| crystal | system | method | remark | IR band intensity per simulation cell (electric field along the surface normal) [km/mol] |
|---|---|---|---|---|
| α-cristobalite SiO2(101) with 4.9 single silanols per nm² | band of the symmetric Si-O stretch of O bonded to two Si (mixed with the symmetric Si-O stretch of O bonded to C and Si; skeletal bend at Si bonded to four O; one mode per cell) at the reacting site after the step O-H* + Si(nPr)(OMe)3 → O-Si(OMe)3* + C3H8, 1.6 nm² cell | PBEsol | not checked against measurements; the product may have lower forms | 4.8 |